According to DFT-r2SCAN, RbSr₂RuO₅ in Immm, orthorhombic has a mean Bader basin volume (Rb) of 23.6 Å³, a mean Bader basin volume (Sr) of 16.7 Å³, a mean Bader basin volume (Ru) of 9.8 Å³ and a mean Bader basin volume (O) of 14.3 Å³.